{"compound": "K2PdC2", "space_group": "P-3m1", "method": "PET-OMAD-S (machine-learned potential)", "V/N [Å³/atom]": 23.4}
{"compound": "SnSi4C5", "space_group": "R3m", "system": "+0.75% biaxial strain in the (10-10) plane", "method": "GFN1-xTB (tight binding)", "remark": "doubtful", "electron effective mass m* [mₑ]": 0.66}
{"compound": "Ti₃MoAl₈", "space_group": "Imm2", "method": "DFT (PBEsol)", "longest Al–X distance (X = first-shell neighbor) [Å]": 2.884}
{"compound": "SnSi₂Ge₃", "space_group": "I4̄m2", "method": "DFT (PBEsol)", "lattice constant a [Å]": 4.044, "lattice parameter c [Å]": 17.20, "density [g/cm3]": 4.637, "avg. NN distance r_NN [Å]": 2.450, "d_min(Ge–first shell) [Å]": 2.420, "longest Ge–X distance (X = first-shell neighbor) [Å]": 2.591}